Calculated properties

Calculations on tetragonal Mn2Au(110) on orthorhombic BaPd(010) with r2SCAN+rVV10 yield a work of separation of 1.27 J/m², a shortest distance across of 2.67 Å and a contact potential of 2.49 eV.

With r2SCAN+rVV10, we obtain for Pbca HfO2(010) on Cmcm CsCuO(100), fit 2 a work of separation of 1.11 J/m², a shortest distance across of 2.00 Å and an interface dipole of 2.03 eV.

Calculations on orthorhombic BaB2Se6(001) on cubic ZnSe(110) with r2SCAN+rVV10 yield a work of separation of 0.223 J/m², a shortest distance across of 3.54 Å and an interface dipole of -0.0157 eV.

With r2SCAN+rVV10, we obtain for trigonal Sb2Te(0001) on cubic Cu(100), lattice match 3 a work of separation of 1.34 J/m², a shortest distance across of 2.47 Å and a contact potential of -0.322 eV.